Calculated properties

[HSE] ZnTa₂O₆ (space group P4₂/mnm, #136), niobium on the zinc site (Nb_Zn), 1 in 4 (remark: doubtful: the cell isn't fully relaxed): substitutional energy = 0.2 eV